COOH adsorbed on Rh(211) precovered with 1.7 (MeCp) per nm², 1.78 nm² cell
functional: r2SCAN+rVV10//rev-vdW-DF2
remark: the same calculation in rev-vdW-DF2 missed its lab check on clean surfaces; the layer has a lower arrangement that the search missed; the slab's lower magnetic state isn't used
ΔE_form with H2O, CH4 and H2 gases as the energy reference: 0.93 eV

adsorbed SiH3SiH2 on tetragonal MoSi2(112) (Si termination, 16.9 F/nm² preadsorbed), slab cell with a surface area of 1.24 nm²
functional: optB88-vdW//rev-vdW-DF2
remark: the same calculation in rev-vdW-DF2 missed its lab check on clean surfaces; the surface itself rearranges; the layer rearranges into a higher form than its reference, and a lower one may exist; the layer has a lower arrangement that the search missed; may include a further rebuilding of the surface
E_form using SiH4 gas and H2 gas as references: 0.25 eV
shift in adsorption energy vs. the clean surface (positive if weaker): 1.18 eV

CCHCHCO(ads) on Pt(111)
functional: r2SCAN+rVV10//rev-vdW-DF2
remark: the same calculation in rev-vdW-DF2 missed its lab check
ΔE_form with CH4, H2O and H2 gases as the energy reference: 5.15 eV

cyclo[C(CHCH2)CHCHCHCH] adsorbed on Ni-terminated δ-Ni2Si(100) (axes b < a < c) precovered with 15.3 Si per nm², slab cell with a surface area of 1.05 nm²
functional: r2SCAN+rVV10//rev-vdW-DF2
remark: the same calculation in rev-vdW-DF2 missed its lab check on clean surfaces
E_form using CH4 gas and H2 gas as references: 8.02 eV
shift in adsorption energy vs. the clean surface (positive if weaker): 1.17 eV